First-principles data

(Ga2Al)≡N• dangling bond near the SiO2/polar Al0.25Ga0.75N interfaces, 0.8 Å into the Al0.25Ga0.75N from interface 2, the N face, (000-1), of Al0.25Ga0.75N against SiO2, total charge 0, reaction: N• + H2 → N-H + H | HISS (remark: one path at one site in one model; not checked against measurements) | transition-state energy relative to the isolated neutral dangling bond and gas-phase H2: 0.63 eV | final-state energy on the reaction path, measured from the unreacted neutral dangling bond and isolated H2: -0.14 eV | reaction energy ΔEr with non-interacting reactants and non-interacting products: -0.47 eV
the reaction Ru(Me-amd)(CO)* → Ru(CO)* + Me-amd* on Al-terminated RuAl(100), Me-amd: N,N'-dimethylacetamidinate | optB88-vdW//rev-vdW-DF2 (remark: the same calculation in rev-vdW-DF2 missed its lab check) | forward barrier Ea,fwd, referenced to the adsorbed reactant: 0.72 eV
amorphous In-Ga-Zn oxide (In:Ga:Zn = 2:1:1), O atom (bonded to 3 In and 1 Zn; 3.62 Å from the defect) at an O vacancy holding one H (charge +1; as H on metal; the missing O was bonded to 1 In, 1 Ga and 1 Zn; nearest metals Ga at 1.7 Å, Zn at 2.1 Å, In at 2.1 Å, In at 3.6 Å and In at 3.8 Å) | LAK on r2SCAN geometries (remark: such values missed their lab check; a learned potential made the glass) | ¹⁷O C_Q: 2.92 MHz
amorphous Al2O3 with 7.2 OH per nm², reaction O-[C2H5]* + MoO2Cl2 → O-MoOCl2(O[C2H5])* at a full inhibitor layer of iodoethane (bound by EtI + H* → C2H5* + HI; 4.5 per nm²), less one molecule per cell,, 1.11 nm² cell, gas at 10 Pa | transition-state theory on HSE06-D3(BJ)//r2SCAN+rVV10 (remark: not checked against measurements; one patch of a glass that a learned potential made; the slab has a lower form; with estimated vibrations) | log10 of the net turnover frequency in s⁻¹ at 250 °C, neglecting competing reactions: -17.0 | log10 of the net turnover frequency in s⁻¹ at 400 °C, neglecting competing reactions: -13.4 | log10 of the net turnover frequency in s⁻¹ at 550 °C, neglecting competing reactions: -11.0
OSG network (SiCOH) of composition Si32C16O48H32 whose bridging units are 25% CH2, reaction Si-C + HF → Si-F + H-C of one molecule with one Si-C bond, a single typical 1.85 Å bond between the attacked Si (bound to 2 O, 2 C) and the leaving C (bound to 2 H, 2 Si, angles to the bond 105°, 109°, 118°) | transition-state theory on r2SCAN+rVV10 (remark: not checked against measurements; the glass is a bond-switching model; no tunnelling or back reaction) | log10 of the attempt frequency in s⁻¹ at 900 °C, including the zero-point energy factor: 12.7
wurtzite AlN co-doped with Ca (25% of cation sites) and Ge (25% of cation sites), zero pressure, one Al24Ca12Ge12N48 SQS | HSE06 | ε⊥(0) relative to c at fixed strain: 10.09 | static relative permittivity εr along c at constant strain: 11.10
tantalum nitride (TaN) (P-6m2), interstitial F (F_i) diffusion, HF/H2 atmosphere with 1 bar of each gas, along the fastest direction [001], extrapolated from the dilute regime assuming no compound forms | r2SCAN + harmonic transition-state theory (remark: not checked against measurements; a lower path may have been missed) | common logarithm of the permeability coefficient in atoms per metre per second at 100 °C: -83.7 | common logarithm of the permeability coefficient in atoms per metre per second at 400 °C: -38.6 | common logarithm of the permeability coefficient in atoms per metre per second at 800 °C: -17.6
Ge(110) covered with hydrogen except at the reacting site, band of the antisymmetric stretch of H bonded to Ge and Si (one mode per cell) at the reacting site after the step SiH3* → SiH* + H2(g) (at two bonded surface atoms (Ge-SiH3 and Ge-H)), cell covering 1.4 square nanometres | rev-vdW-DF2 (remark: the product may have lower forms) | ω_harm: 1248 cm^-1
gas-phase cleavage of the parent ion GeCl(NH2)3⁺ into the fragment ion Ge(NH2)3⁺ and atomic Cl | ωB97M-V//ωB97X-D3(BJ) (remark: not checked against measurements) | dissociation energy at 0 K: 1.26 eV
gaseous WFCl2⁺, triplet, cation of: dichlorofluorotungsten | ωB97X-D3(BJ) (remark: a ground state's spin is unsure) | ω_1 (harmonic, 6 modes in ascending order): 63 cm^-1 | ω_2 (harmonic, 6 modes in ascending order): 83 cm^-1 | ω_3 (harmonic, 6 modes in ascending order): 130 cm^-1 | ω_4 (harmonic, 6 modes in ascending order): 459 cm^-1 | ω_5 (harmonic, 6 modes in ascending order): 487 cm^-1 | ω_6 (harmonic, 6 modes in ascending order): 793 cm^-1
cyclo[C(CH2CH3)(O)CHCHCHCH] adsorbed on Ru(0001) | rev-vdW-DF2 (remark: this method missed its lab check) | formation energy w.r.t. CH4(g) + H2O(g) + H2(g): 5.37 eV
amorphous HfO2 with 6.7 OH per nm², reaction [C4H9S]* + Hf(MeCp)2Me2 → Me* + [C4H9S]Hf(MeCp)2Me (Hf(MeCp)2Me2 = dimethylbis(methylcyclopentadienyl)hafnium) at a full inhibitor layer of butanethiol (bound by BuSH + OH* → C4H9S* + H2O; 3.3 per nm²), less one molecule per cell,, 1.19 nm² cell, gas at 10 Pa | transition-state theory on HSE06-D3(BJ)//r2SCAN+rVV10 (remark: not checked against measurements; one patch of a glass that a learned potential made; with estimated vibrations) | log10 of the net turnover frequency in s⁻¹ at 150 °C, neglecting competing reactions: -16.1 | log10 of the net turnover frequency in s⁻¹ at 250 °C, neglecting competing reactions: -12.2 | log10 of the net turnover frequency in s⁻¹ at 350 °C, neglecting competing reactions: -9.6
clean (-111) facet of m-ZrO2, etch step *ZrBr + HBr(g) → *ZrBr-Br + H (on 1 O) (HBr splitting its H-Br bond; once the site has reacted with 1 HBr), simulation cell with a 1.33 nm² cross-section parallel to the surface | ωB97M-V//r2SCAN+rVV10 (remark: not checked against measurements; other bonds change too; the product isn't quite the equation's) | energy change from the separated reactants to the product: -1.17 eV
SiO2 (amorphous, 4.1 surface F per nm²), O atom (in C4H12HfO4; bonded to C and Hf, and to Si of the surface) of reacted Hf(OMe)4 (split into C3H9HfO3 (on O) and CH3O (on Si)), at a coverage of 0.69/nm² | HSE06 ΔSCF on r2SCAN+rVV10 geometries (remark: not checked against measurements; one small patch, and a learned potential made the glass; the surface is metastable, as it has a lower form; other products may be lower) | EB(O 1s) − EB(O 1s of O bonded to C and Hf in Hf(OMe)4 gas): 2.01 eV
the reaction Ti(CH3C(CH2)CH3)I3* → TiI3* + CH3C(CH2)CH3* on Al-terminated γ-TiAl(110) | optB88-vdW//rev-vdW-DF2 (remark: this method puts whole depositions too far uphill) | reaction energy with each species adsorbed separately: -0.27 eV
glassy Ga2O3, O atom (bonded to 3 Ga; 3.32 Å from the defect) at an O vacancy (charge 0; the missing O was bonded to 3 Ga; nearest metals Ga at 1.4 Å, Ga at 1.5 Å, Ga at 2.3 Å, Ga at 3.2 Å and Ga at 3.6 Å) | HSE06 on r2SCAN geometries (remark: such values missed their lab check; a learned potential made the glass) | ¹⁷O C_Q: 4.13 MHz
zinc-blende aluminum phosphide (F-43m), B_Al defect, neutral, defect concentration 1 × 10²⁰ cm⁻³ | HSE06 (partly with r2SCAN force constants) + T-matrix and Boltzmann transport (remark: the same calculation in r2SCAN missed its lab check) | lattice thermal conductivity κL at 200 K: 108 W/(m·K) | lattice thermal conductivity κL at 400 K: 52.1 W/(m·K) | lattice thermal conductivity κL at 600 K: 34.9 W/(m·K)
MoO(NH3)Cl3 adsorbed on Mo/N-terminated β-Mo2N(001) | RPBE//rev-vdW-DF2 (remark: the same calculation in rev-vdW-DF2 missed its lab check) | formation energy referenced to solid Mo and gas-phase HCl, NH3, H2O and H2: -5.03 eV
TiN (Fm-3m), under a constant hydrostatic pressure of 8 GPa, in tension along [111], other stresses relaxed, stress and strain counted from the hydrostatic state | r2SCAN | transverse strain perpendicular to the loading direction and to [1-10] at 1% tensile strain: -0.3 % | transverse strain perpendicular to the loading direction and to [1-10] at 2.5% tensile strain: -0.6 % | transverse strain perpendicular to the loading direction and to [1-10] at 5% tensile strain: -1.2 % | transverse strain perpendicular to the loading direction and to [1-10] at 7.5% tensile strain: -1.7 % | transverse strain perpendicular to the loading direction and to [1-10] at 10% tensile strain: -2.2 % | transverse strain perpendicular to the loading direction and to [1-10] at 12.5% tensile strain: -2.6 %
Si(110) with every top Si atom bearing a single H, etch step I(g) → I (on its neighbour Si), with the surface's Si-Si parted (the first reaction of I• near the Si-Si chain bond of (*Si)(*SiH)2SiI), simulation cell with a 1.25 nm² cross-section parallel to the surface | HSE06-D3(BJ)//r2SCAN+rVV10 (remark: this method missed its lab check on barriers; a barrierless path may exist; another bond may react more easily; semilocal DFT tends to lower or remove radicals' barriers; without the halogen atom's spin-orbit coupling) | transition-state energy relative to the separated reactants: -0.30 eV
adsorbed Ni(CO)4 on Ni(111) | detailed balance with unit sticking on r2SCAN+rVV10//rev-vdW-DF2 (remark: the same calculation in rev-vdW-DF2 missed its lab check on binding energies; some starts fell apart, so it may be short-lived) | base-10 logarithm of the desorption rate constant in s⁻¹ at 200 °C: -15.1 | base-10 logarithm of the desorption rate constant in s⁻¹ at 300 °C: -9.6 | base-10 logarithm of the desorption rate constant in s⁻¹ at 400 °C: -5.7
Al diffusion along the coincidence interface of Cu(111) with β-Si3N4(0001), lattices matched 9:1 by surface cells, in-plane rotation 0°, Si3N4 lattice strained to fit by -0.3% and -0.3% | r2SCAN (remark: this method missed its lab check; an idealized interface) | migration energy of the Al–vacancy pair on Cu sites along [-101]: 1.27 eV | migration energy of the Al–vacancy pair on Cu sites along [1-21]: 1.27 eV | Al interstitial(cy) migration barrier along [-101]: 2.07 eV | Al interstitial(cy) migration barrier along [1-21]: 2.07 eV
single Mo adatom on Si-substituted Co(0001) (Si in 1/4 of the top layer) | RPBE (remark: not checked against measurements; the added element's arrangement is assumed) | Ea for hopping along the fast-diffusion direction: 0.191 eV
wurtzite-structure (B4) CoO(0001) with 5.7 bridging OH per nm², standing in for the native oxide of cobalt, reaction MoCl5 → MoCl4* + Cl* at a full inhibitor layer of acetic acid (bound by AcOH + OH* → C2H3O2* + H2O; 5.7 per nm²), cell footprint 1.40 nm² | rev-vdW-DF2//r2SCAN+rVV10 (remark: not checked against measurements; a higher saddle may lie on the way; from a constrained structure, not a true saddle; its electronic state is in doubt; the constraint may raise the top; this method nearly closes the oxide's gap) | transition-state energy relative to the separated reactants: 1.98 eV | TS energy on the inhibited surface relative to that on the uninhibited surface, each at its best site: 5.70 eV